{"compound": "Ba2AuSe", "space_group": "Pmmn", "system": "(100) surface, 9.1 Å film", "method": "SOGGA", "density of states N(E) averaged over approximately E_F ± 0.2 eV [states/eV per atom]": 0.594}
{"compound": "HfTi2NbN4", "space_group": "P4mm", "system": "B-on-N substitution (next to 1 Hf, 4 Nb and 1 Ti), sublattice concentration 1/16", "method": "GGA-PBEsol", "remark": "doubtful", "ΔE_sub [eV]": 1.60}
{"compound": "Sr2In2O5", "space_group": "C2/m", "system": "(100) surface, 14.4 Å thick", "method": "r2SCAN meta-GGA", "ionization potential [eV]": 4.13}
{"compound": "TiCoAl2", "system": "slab model of the (11-20) surface, ~8 Å thick, indexed on the ordered crystal's axes, outermost Al replaced by Ga", "method": "r2SCAN meta-GGA", "remark": "doubtful: the run may have ended in a false, metastable or unconverged electronic or spin state", "work function φ [eV]": 3.76}